First-principles data

Crystal & Space group & Theory & Volume [Å³/atom] \\
\hline
NaLi$_3$Ba intermetallic & Cm & r2SCAN & 34 \\